DFT results

gaseous WO2(NMe2), name: (dimethylamido)dioxotungsten by ωB97M-V//ωB97X-D3(BJ) (remark: not checked against measurements) -> vertical ionization potential 8.80 eV, IE_ad 8.24 eV, EA_vert 1.65 eV, adiabatic EA 1.80 eV, anion VDE 1.89 eV
[Ti(NH2O)(OH)3(H2O)](aq), roughly octahedral, singlet, ligand bound by 1 O on N and 1 amine N; ligand, in any protonation state: hydroxylamine by B3LYP-D4/C-PCM with 12 explicit outer waters -> mean bond length from Ti to the ligand's O on N 1.917 Å, average Ti–N(amino) bond distance 2.095 Å, d_avg(Ti–OH) 1.850 Å, mean titanium–oxygen distance for inner-sphere water ligands 2.696 Å, hydrogen-bond number NHB (donor: solute, acceptor: outer waters) 7, number of hydrogen bonds accepted from outer-sphere water molecules 5
m-HfO2 (010) slab in vacuum (P21/c, 6 cation layers), H2O adsorbed on both faces, 1 per 26 Å² on each by one-shot HSE06 on r2SCAN+rVV10 orbitals and geometries (remark: not checked against measurements) -> energy measured from the monoclinic (P21/c) bulk and a reservoir of free H2O at 0 K 183.5 meV per cation
gaseous GeOF, name: fluorooxogermanium by CCSD(T)//ωB97X-D3(BJ) (remark: not checked against measurements) -> vertical ionization potential 11.27 eV, IE_ad 10.14 eV, EA_vert 3.24 eV, adiabatic EA 3.41 eV, anion VDE 3.65 eV
F on O's site in a stack of monoclinic HfO2(001) between Ti3AlC(001) electrodes, 8.6 Å from the electrode's outer plane at interface 1, in the monoclinic HfO2, at a site bonded to 3 Hf, 7.5×10¹³ per cm² by HSE06 (remark: one site in one model; run without spin) -> defect charge q for the Fermi level at that of the electrode 1 e, Bader charge transfer from defect to electrode, in electrons gained by the electrode 0.14, d(F–Hf), shortest bond of the F atom 2.18 Å, Bader partial charge of F -0.82 e
α-cristobalite SiO2(101) with 4.9 single silanols per nm², ordered monolayer of the aminosilane C15H35NSi (O-H* + R-SiMe2(NMe2) → O-SiMe2R* + HNMe2, R = undecyl), 2.45 molecules per nm², 2 per cell by optB88-vdW on rev-vdW-DF2 geometries (remark: not checked against measurements) -> average reaction energy per adsorbate (uncoated surface and gas as reference, negative = favourable) -2.01 eV
MoCp(CO)2(NO) adsorbed on Mo(110) by r2SCAN+rVV10//rev-vdW-DF2 (remark: the same calculation in rev-vdW-DF2 missed its lab check; some starts fell apart, so it may be short-lived) -> surface binding energy of the adsorbate, Eb (negative if bound) -6.77 eV, formation energy E_f with respect to solid molybdenum and gaseous CH4, H2O, NH3 and H2 6.67 eV
rutile TiO2 supercell (8 formula units) with 3 Zr substituting for Ti, single quasirandom supercell with Cm symmetry at zero stress, a ≤ b along the ideal rutile axes by PBEsol (remark: the same calculation in PBEsol on the r2SCAN+rVV10 structure missed its lab check) -> ion-clamped dielectric constant in the a direction 6.07, ε^∞_bb 6.03, high-frequency dielectric constant along c 7.18
reaction Rh(Me-amd)* + O* → Rh* + CH3NC(CH3)(O)NCH3* on Rh(111), Me-amd: N,N'-dimethylacetamidinate by harmonic transition-state theory on optB88-vdW//rev-vdW-DF2 (remark: the same calculation in rev-vdW-DF2 missed its lab check on barriers; the saddle is only one stage's, and another may be higher; the barrier may be too low, as DFT didn't follow the whole path; DFT didn't follow the whole path) -> log10 of the forward rate constant in site⁻¹ s⁻¹ at 200 °C and unit coverages 0.3, log10 of the forward rate constant in site⁻¹ s⁻¹ at 300 °C and unit coverages 2.4, log10 of the forward rate constant in site⁻¹ s⁻¹ at 400 °C and unit coverages 3.8
silicon nitride wet-etch step in which aqueous F⁻ with NH4⁺ breaks the Si-N bond of the model cluster Si(NH2)3-NHSiH3, 3 extra explicit H2O, [preassociated etchant] = 1 M, associative mechanism by ωB97M-V/SMD//B3LYP-D4 (remark: this method missed its lab check; probably overstates the barrier, as another protonated group would leave first; ωB97M-V's Si-N barriers are far below those from measured etch rates) -> effective activation Gibbs energy at 25 °C (maximum rise above the lowest preceding minimum, reactants and off-path minima included) 61.3 kJ mol⁻¹, log₁₀(k_TST/s⁻¹) per bond (25 °C, [preassociated etchant] = 1 M) 2.1
amorphous gallium-zinc oxide (1:5 Ga:Zn), Zn atom (bonded to 4 O; 3.93 Å from the defect) at an O vacancy holding one H (charge +1; as H on metal; the missing O was bonded to 1 Ga and 2 Zn; nearest metals Ga at 1.9 Å, Zn at 2.0 Å, Zn at 2.6 Å, Zn at 2.8 Å and Zn at 2.9 Å) by r2SCAN (remark: not checked against measurements; a learned potential made the glass; includes a lasting rearrangement of the glass; without the cell's charged background, about 0.2 eV higher per unit of positive charge; with the core hole its sign may differ) -> initial-state chemical shift of the Zn 1s binding energy from its mean in the defect-free film -0.21 eV, initial-state Zn 1s core-level binding energy shift relative to the same atom in the defect-free structure 0.07 eV
two-atom system of uncharged O and Mg in free space, zero of energy at infinitely separated atoms, lowest electronic state obtained by scalar-relativistic ωB97M-V (remark: not checked against measurements) -> V(r = 1.3 Å) 3.073 eV, V(r = 1.4 Å) 0.387 eV, V(r = 1.5 Å) -1.116 eV
two-atom system of uncharged He and Al in free space, lowest-energy state found, ratio of the interatomic potential to the unscreened nuclear repulsion by scalar-relativistic r2SCAN (remark: not checked against measurements) -> screening function φ(0.6 Å) 0.106, screening function φ(0.7 Å) 0.0763, screening function φ(0.8 Å) 0.0541, screening function φ(0.9 Å) 0.0382, screening function φ(1 Å) 0.0271, screening function φ(1.1 Å) 0.0195
TiI(ads) → Ti(ads) + I(ads) on γ-TiAl(110) (Al-terminated) by rev-vdW-DF2 (remark: this method missed its lab check) -> energy barrier for the surface reaction from the adsorbed initial state 0.88 eV
O at the Σ11 (113)[1-10] symmetric tilt grain boundary in fcc Ir, one solute atom per 0.86 nm² by PBEsol (remark: the same calculation in r2SCAN missed its lab check) -> E_seg,min (from a bulk Ir substitutional site, negative if bound) -0.71 eV
Ru/Cu(110) (single adatom, 3% biaxial tensile strain) by r2SCAN+rVV10 -> adatom–Cu bond length (shortest) at the lowest-barrier diffusion transition state 2.39 Å, elevation above the unadsorbed surface's outermost atom at the activated state of the easiest hop 1.11 Å, net Bader charge at the saddle point of the lowest-energy hopping path -0.03 e, size of the adatom's Hirshfeld spin moment at the activated state of the easiest hop 2.29 μB
reaction [Ru(NH2OH)2(H2O)4]³⁺ ⇌ [Ru(NH2OH)2(OH)(H2O)3]²⁺ + H⁺ in aqueous solution, ligand, in any protonation state: hydroxylamine by ωB97M-V/SMD//B3LYP-D4 with 12 explicit outer waters (remark: this method missed its lab check; the method's mean absolute error on like measurements is 1.6 log units) -> acid dissociation exponent at 25 °C 2.0, standard reaction free energy ΔG° at 25 °C 11.6 kJ mol⁻¹
clean W(110), reaction [C2H5O]* + Mo(NtBu)2(NMe2)2 → NMe2* + [C2H5O]Mo(NtBu)2(NMe2) (Mo(NtBu)2(NMe2)2 = bis(tert-butylimido)bis(dimethylamido)molybdenum) at a full inhibitor layer of ethanol (bound by EtOH → C2H5O* + ½ H2; 6.7 per nm²), less one molecule per cell,, 1.48 nm² periodic slab, gas held at 10 Pa by transition-state theory on rev-vdW-DF2//r2SCAN+rVV10 (remark: not checked against measurements; a higher saddle may lie on the way; an inhibitor lifts off the surface, over an unknown barrier; an unconfirmed saddle; the reference layer relaxed to a lower form; with estimated vibrations) -> base-10 logarithm of the unimolecular rate constant from the adsorbed state in s⁻¹ at 250 °C -21.8
amorphous In-Zn oxide (In:Zn = 1:1), Zn atom (bonded to 5 O; to 4 O without the defect; 2.64 Å from the defect) at interstitial H (charge +1; as a hydroxyl; nearest metals Zn at 2.5 Å, In at 2.6 Å, In at 2.6 Å, Zn at 2.6 Å and Zn at 2.9 Å) by LAK on r2SCAN geometries (remark: such values missed their lab check; a learned potential made the glass; includes a lasting rearrangement of the glass) -> C_Q(⁶⁷Zn) 15.0 MHz
N-doped 3C-SiC (F-43m, 4.5×10²⁰ cm⁻³, 0.926% of C sites substituted), host at its undoped r2SCAN lattice constants, with an ordered array of neutral impurities by r2SCAN (remark: not checked against measurements) -> mean lattice strain Δa/a on cell relaxation -0.046 %, relative change in lattice parameter per unit dopant concentration -1.03 Å3, theoretical Eg(strained) − Eg(unstrained) for the dopant-induced lattice strain alone -0.001 eV
ferroelectric orthorhombic (Pca2_1) ZrO2(001) sandwiched between short-circuited Si-terminated CoSi2(001) electrodes, 8 cation planes thick, fluorite-type CoSi2 strained to fit the film, abrupt single-domain model, polarization counted from cubic fluorite, planes counted from the interface that the polarization points away from by r2SCAN+rVV10 (remark: not checked against measurements) -> average cation Bader charge in cation layer 1 2.60 e, average cation Bader charge in cation layer 2 2.68 e, average cation Bader charge in cation layer 3 2.68 e, average cation Bader charge in cation layer 4 2.68 e, average cation Bader charge in cation layer 5 2.68 e, average cation Bader charge in cation layer 6 2.68 e
an O vacancy with added 2 H near the interface of HfO2/SiO2 on Si0.75Ge0.25(001) strained to Si, 0.1 Å into the amorphous SiO2 from interface 1, the upper (001) face of Si0.75Ge0.25 against SiO2 by r2SCAN (remark: one site in one model; not checked against measurements) -> binding energy (positive if bound) relative to 2 separate atoms of interstitial H 6.6 Å into the Si0.75Ge0.25 (Fermi level at the VBM of Si0.75Ge0.25) 2.62 eV, binding energy (positive if bound) relative to 2 separate atoms of interstitial H 6.6 Å into the Si0.75Ge0.25 (Fermi level at mid-gap of Si0.75Ge0.25) 3.19 eV, binding energy (positive if bound) relative to 2 separate atoms of interstitial H 6.6 Å into the Si0.75Ge0.25 (Fermi level at the CBM of Si0.75Ge0.25) 2.66 eV
amorphous indium-zinc oxide (1:5 In:Zn), O atom (bonded to 3 In and 1 Zn; to 3 In and 2 Zn without the defect; 2.49 Å from the defect) at interstitial H (charge -1; as H on metal; nearest metals Zn at 1.7 Å, Zn at 1.9 Å, In at 2.5 Å, Zn at 2.6 Å and Zn at 2.7 Å) by HSE06 on r2SCAN geometries (remark: such values missed their lab check; a learned potential made the glass; usually not the lowest form at this charge) -> ¹⁷O quadrupole coupling constant (C_Q) -1.95 MHz
gaseous RhCl2(OH), name: dichloro(hydroxo)rhodium by ωB97M-V//ωB97X-D3(BJ) (remark: not checked against measurements) -> anion VDE 3.97 eV